Simulation summary

| formula | case | functional | remark | result |
|---|---|---|---|---|
| 2H-tungsten diselenide | H interstitial complexed with the W vacancy, 2H polytype, at the measured lattice, charge -1, atom: Se with 2 W at 2.48 Å, 2.6 Å from the defect | PBEsol ΔSCF on r2SCAN geometries | such values missed their lab check, which had only other elements; the ground state's spin is unsure; less sure, as charge may have moved towards the hole | core-level Se 3d binding-energy shift (relative to the perfect crystal) -1.29 eV |
| silicon | Se on a lattice site, charge +2, atom: Se with 4 Si at 2.51 Å, part of the defect | PBEsol ΔSCF on r2SCAN geometries | such values missed their lab check, which had only other elements; one k-point can split like atoms by about 0.3 eV; less sure, as charge may have moved towards the hole | core-level Se 3d binding-energy shift (relative to Se on Si's site at charge 0) 1.22 eV |
| amorphous HfO2 on single-layer WSe2 | Se atom (bonded to 3 W at 2.50 to 2.55 Å; 3.1 Å from the defect's centre; 1.7 Å into the monolayer WSe2 from the interface) at a Se vacancy (charge -1; spin moment 1 μB; 1.6 Å into the monolayer WSe2 from the interface) in a stack | HSE06 ΔSCF on HSE06+D3(BJ) geometries | atoms' shifts narrowly missed their lab check; one small model of the interface; the mean of any spin-split line | core-level Se 3d binding-energy shift (relative to the mean line inside the monolayer WSe2 without the defect) -0.33 eV |